- MnFe3Al2 [Cmmm], at 4 GPa: DFT (PBEsol) magnetization M 0.26 μ_B/atom
- NiGeF4 [Pmn21]: DFT-LDA magnetization M 0.33 μ_B/atom
- Fe6TlGe [P4/mmm]: hybrid DFT (HSE06) (remark: doubtful: it relaxed to a cell whose proportions differ from the given one's by over 8%) magnetization M 2.19 μ_B/atom
- Mn2CrGa3 [P4/mmm]: DFT (r2SCAN) (remark: not the ground state) magnetization M 0.56 μ_B/atom
- MnRu2Co [I4/mmm], on the lattice of MnFe2Co: DFT (PBEsol) (remark: doubtful) magnetization M 0.14 μ_B/atom
- MnRu [Imma]: BEEF-vdW magnetization M 1.68 μ_B/atom
- TlAgMnSnI6 [R3]: TASK magnetization M 0.50 μ_B/atom
- Ta3Nb2CrC6 [P3m1], -4.5% uniaxial strain along [1-100], other dimensions held: optB86b-vdW magnetization M 0.12 μ_B/atom
- Mn2Rh3Sb [P-3m1], -1.5% biaxial strain in the (0001) plane: AM05 magnetization M 1.54 μ_B/atom
- Sc4TiAsTe2 [P2/m]: PBEsol+SOC (remark: not the ground state) magnetization M 0.37 μ_B/atom
- NdNbO4 [I41/a]: DFT (PBEsol) magnetization M 0.50 μ_B/atom
- Fe2IrZn [Cmmm], spins 120° spiral: DFT-LDA magnetization M 0.00 μ_B/atom
- Pb2FeTaO6 [P4/mmm]: MS2 (remark: not the ground state; doubtful: the run may have ended in a false, metastable or unconverged electronic or spin state) magnetization M 0.10 μ_B/atom
- NbRe2Se2Te4 [P3m1]: optPBE-vdW magnetization M 0.12 μ_B/atom
- MnFe3PdCo5 [Pmm2]: DFT (PBEsol) (remark: doubtful) magnetization M 1.25 μ_B/atom
- PbMoF6 [P312], +3% uniaxial strain along [0001]: hybrid DFT (HSE06) magnetization M 0.25 μ_B/atom
- MnAsS4 [C2/m], spins parallel: r2SCAN+rVV10 magnetization M 0.38 μ_B/atom
- Ca2NiO4 [I4/mmm], spins alternating (101) planes: hybrid DFT (HSE06) (remark: doubtful: the run may have ended in a false, metastable or unconverged electronic or spin state) magnetization M 0.00 μ_B/atom
- CoPt3Al2 [P4mm]: DFT-LDA (remark: doubtful) magnetization M 0.07 μ_B/atom
- MgVF6 [Fm-3m]: LDA+U magnetization M 0.12 μ_B/atom
- Ru7Ge3Si [P-6m2]: r2SCAN+D3(BJ)-ATM magnetization M 0.30 μ_B/atom
- MnRuBr6 [C2/m], on the lattice of CuRuBr6: vdW-DF2 magnetization M 0.73 μ_B/atom
- Co2NiPd3 [P3m1]: DFT (PBEsol) magnetization M 0.88 μ_B/atom
- RuCo4Ni3 [Pmm2]: AM05 magnetization M 0.88 μ_B/atom
- Cr3Rh13 [Amm2]: DFT (PBEsol) magnetization M 0.16 μ_B/atom
- Sr2LuRuO6 [P4/mmm]: DFT (r2SCAN) (remark: not the ground state) magnetization M 0.27 μ_B/atom
- Sr2Cr3Ge2 [Pmma]: DFT (PBE) magnetization M 0.00 μ_B/atom
- Ruddlesden–Popper Sr4Cr3O10: mBEEF (remark: not the ground state) magnetization M 0.35 μ_B/atom
- Ca2IrGaO6 [C2/m], +1.5% biaxial strain in the (010) plane: hybrid DFT (HSE06) magnetization M 0.20 μ_B/atom
- Cs2FeF5 [P4/mmm]: DFT (r2SCAN) magnetization M 0.00 μ_B/atom
- Ag2Cr2SnS6 [C2/c]: DFT (PBEsol) magnetization M 0.55 μ_B/atom
- NbMo2Se4Te2 [P-6m2]: PBEsol+SOC magnetization M 0.07 μ_B/atom